{"compound": "O₃SbTi", "space_group": "R3m", "method": "DFT (PBEsol)", "volume per atom [Å^3/atom]": 13}